First-principles data

Within PBE, YScO3 (Pnma) (+3% biaxial strain in the (001) plane) is found to have a distance from O to its farthest first-shell neighbor of 2.521 angstrom and a lattice strain perpendicular to the (001) planes of -2.330 %.

Within PBEsol, MgHgTe2 (P4/mmm) is found to have a bulk modulus B0 of 55 GPa.

ZrCuBaO4 (I4mm) (8 GPa) was studied in PBEsol, where its mean atomic volume equals 12.7 Å^3/atom.

Within LDA, hexagonal Mg2Ni (P6222) (-2% uniaxial strain along [0001]) is found to have a mean density of states in a window of roughly ±0.4 eV centred on EF of 0.440 states/eV per atom, an elastic strain energy of 2.676 meV per atom and a uniaxial tensile stress (negative in compression) of -2.634 GPa.